formula & symmetry & expt. & theory & result \\
\hline
SrO & P4/nmm & SrO (phase not stated): band gap = 5.7 eV (indirect, approximate) & r²SCANh & calculated band gap 4.70 eV \\
triclinic Li$_4$NbO$_5$ & #2 & - & r²SCAN & magnetisation 0.00 T; lead of parallel spins over the best other order -1 meV per magnetic atom \\